Task: estimate the result of a mean-field microkinetic model on rev-vdW-DF2 (worse than guessing on published processes) for thermal ALD of RuSi on Ru/Si-terminated CsCl-type RuSi(110) from Ru(Me-amd)2(CO)2, then SiH4, then H2 (doses: 10 Pa for 2 s then 100 Pa for 10 s then 100 Pa for 10 s, with 5 s purges, Me-amd: N,N'-dimethylacetamidinate) (remark: this model missed its lab check; growth from the precursor alone may be false; the model has no sink for the precursor's carbon, so any that stays limits growth; saturation is unsure, as dense layers rebuild the surface; self-limited growth, off the film's composition).
Answer: net Ru growth per cycle at 400 °C 1.5 atoms/nm² and net Si growth per cycle at 400 °C 2.2 atoms/nm²

Q: What does a mean-field microkinetic model on optB88-vdW//rev-vdW-DF2 (worse than guessing on published processes) give for Ru thermal ALD on Ru(10-15) with Ru(Me-amd)2(CO)2 as the precursor and N2H4 as the co-reactant (doses: 10 Pa for 2 s then 100 Pa for 10 s, with 5 s purges, Me-amd: N,N'-dimethylacetamidinate) (remark: this model missed its lab check; every site acts as a step edge in the model; the precursor already loosens a ligand as it lands; the model has no sink for the precursor's carbon, so any that stays limits growth; self-limited growth, with solid C favoured; growth that counts as self-limited may still rise with the dose)?
A: The net Ru growth per cycle at 200 °C is 0.75 atoms/nm².